Calculated properties

- I adatom on Si-terminated NbSi2(10-12) at an Si precoverage of 9.8 nm⁻², 1.53 nm² surface supercell: rev-vdW-DF2 net QTAIM charge on the adsorbate -0.42 e, Δφ on adsorption 0.00 eV, upper end of the adsorbate's harmonic vibrational spectrum 126 cm⁻¹